Formula; Case; Method; Remark; Result
N-incorporated SiO2 on the polar surfaces of 4H-SiC; "Si atom (bonded to 2 O at 1.65 to 1.69 Å, 1 N at 1.76 Å and 1 C at 1.90 Å; 1.9 Å from the defect's centre; 2.1 Å into the amorphous SiO2 from the interface at the Si face (0001) of 4H-SiC) at an O vacancy (charge +1; spin moment 1 μB; 2.0 Å into the amorphous SiO2 from the interface at the Si face (0001) of 4H-SiC) in a stack"; PBEsol ΔSCF on HSE06 geometries; "atoms' shifts narrowly missed their lab check; one small model of the interface; atoms move off their sites; the carrier is trapped on other atoms nearby; the frozen core made Si's shifts 12% too large in test molecules; includes this model's interface dipole"; "initial-state component of the Si 2p binding-energy shift, referenced to the average peak position inside pristine 4H-SiC 1.00 eV; core-hole relaxation contribution to the Si 2p chemical shift vs. the defect-free 4H-SiC interior average 0.62 eV"
HfO2/SiO2 on strained Si0.75Ge0.25(001) with the in-plane lattice constant of Si; "Si atom (bonded to 3 Si at 2.35 to 2.41 Å; 2.2 Å from the defect's centre; 7.3 Å into the Si0.75Ge0.25 from the Si0.75Ge0.25/SiO2 interface at the channel's lower face) at a Si vacancy (charge -1; spin moment 1 μB; 7.3 Å into the Si0.75Ge0.25 from the Si0.75Ge0.25/SiO2 interface at the channel's upper face) in a stack"; PBEsol ΔSCF on HSE06 geometries; "atoms' shifts narrowly missed their lab check; one small model of the interface; the alloy is an ordered stand-in; the frozen core made Si's shifts 12% too large in test molecules"; Si 2p binding-energy shift excluding final-state screening, vs. the same atom with no defect -0.26 eV